Simulation summary

Crystal; Symmetry; Case; Functional; Remark; Result
B6P5Sb; Cm; -; DFT-HSE06; -; "calculated max. energy gap near E_F 1.202 eV; calculated energy gap between occupied and unoccupied states 1.202 eV"
Y2RhPt5; Pbam; neutral point defect v_Rh, 32-site supercell, all Δμ = 0 relative to the elemental phases; DFT-HSE06; doubtful: it includes the strain energy of another functional's geometry; ΔE_f 0.98 eV
TaNbC2; P31m; neutral point defect Nb_i, supercell of 36 atoms; DFT (LDA); -; density of states within about 0.4 eV of the Fermi energy 0.478 states/eV per atom
La2OSe2; Cmcm; -; vdW-DF-cx; doubtful: it includes the strain energy of another functional's geometry; E_form -2.53 eV atom⁻¹
Ag3Pt2Cu3; C2/m; -; vdW-DF2; doubtful: it includes the strain energy of another functional's geometry; E_form 0.14 eV atom⁻¹
PtRh3Ni2Al6; I4mm; -; r2SCAN+rVV10; -; volume 12.9 Å³/atom
PbSnPo2; R-3m; (11-20) surface, 9.2 Å film; optB88-vdW; doubtful: it includes the strain energy of another functional's geometry; specific surface energy 0.36 J/m2
Zn2OSe; I-42d; (110) surface, 3.6 Å film; SG4; -; calculated energy band gap 2.56 eV
TiNbSb; P4/nmm; (001) facet, slab thickness = 17.6 Å; optB86b-vdW; -; density of states within about 0.2 eV of the Fermi energy 0.879 states/eV per atom
CaB2SnO6; R-3; neutral point defect v_B, 40-site supercell, all Δμ = 0 relative to the elemental phases; DFT-r2SCAN; -; ΔE_f 11.02 eV
Ag7Zn2Ga2; Imm2; (010) facet, slab thickness = 17.6 Å; vdW-DF2; -; work function Φ 4.59 eV
La2SbSe; R-3m; (11-20) facet, slab thickness = 11.1 Å; DFT-PBEsol; -; work function Φ 3.03 eV